Simulation summary

Task: estimate the DFT-PBEsol result for a (100)-oriented surface of CuMgSe4Zn2 (space group I-42m) (11.2 Å slab).
Answer: CBM depth below vacuum 4.10 eV

Task: estimate the DFT-HSE06 result for a (10-10)-oriented surface of AlMn2O6 (space group P-31m) (8.1 Å slab).
Answer: net magnetic moment μ 0.56 Bohr magnetons per atom